First-principles data

Ba2AlGaSn2H2 [P3m1], 1 + 1 superlattice | hybrid DFT (HSE06) (remark: doubtful: two programs disagree under PBEsol) | hole eff. mass (directional harmonic avg.): 0.136 m_e